Calculated properties

Calculations on orthorhombic CeAsS (space group #62) with r2SCAN+rVV10 yield a formation energy of -1.84 eV/atom.

With r2SCAN, we obtain for tetragonal Fe4Si (space group #87) a volume of 11.6 Å³/atom.

With r2SCAN, we obtain for the (100) surface of CaRh2O4 (space group Pnma) an ionization energy of 2.35 eV.

With r2SCAN, we obtain for orthorhombic SbAsSe3 (space group #62) a density of 5.36 g/cm³, an energy above competing phases of 23 meV/atom and a cohesive energy of 2.79 eV/atom.

Calculations on the (11-21) surface plane of hexagonal Nb5Ge3C (space group #193) with r2SCAN yield a surface energy of 2.22 J/m2.

With r2SCAN, we obtain for ScZr4S8 (space group R-3m) a bulk modulus of 66 GPa.

Calculations on orthorhombic LiNiMnO4 (space group #74) with HSE06 yield a net magnetic moment of 0.57 μB/atom.

With r2SCAN+U, we obtain for orthorhombic CdFe2O(PO4)2 (space group #62) a largest atomic moment of 4.01 μB, a magnetisation of 0.00 T and a lead of parallel spins over the best other order of -91 meV per magnetic atom.

With the study of adsorption in HSE06 (starting from r2SCAN's structures), we obtain for the (112) surface plane of tetragonal HoRh2Sn (space group #139) an adsorption energy of H by HSE06 of -0.67 eV, an adsorption energy of S by HSE06 of -1.778 eV and an adsorption energy of H less that of S by HSE06 of 1.11 eV.

With HSE06 with spin-orbit coupling where it matters, averaged at 300 K, over all directions, we obtain for monoclinic Hg2ZnTe3 (space group #9) a mean hole mass in HSE06 of 0.44 mₑ.

Calculations on monoclinic ThCCl (space group #12) with r2SCAN+rVV10 yield a shear modulus of 22 GPa and a Young's modulus of 56 GPa.

Calculations on the dilute limit of Cr doping in L12 ScIn3 with r2SCAN yield a heat of solution of Cr on In's site of 0.19 eV, a heat of solution of Cr on In's site at saturation of 0.19 eV, a change of volume by one atom of Cr on In's site of -10.3 Å³ and a binding energy of Cr on In's site with a vacancy of -0.04 eV.

Calculations on orthorhombic Mn3Fe3Ga2 (space group #47) with r2SCAN yield a formation energy of -0.11 eV/atom.

Calculations on AlTaO4 (space group P2/c) with HSE06 yield a net magnetic moment of 0.00 μB/atom.

With r2SCAN+rVV10, we obtain for monoclinic HgIn4Te3 (space group #11) a volume of 28.7 Å³/atom.

With r2SCAN, we obtain for MnPt11Ge24 (space group P2/m) a volume of 17.6 Å³/atom.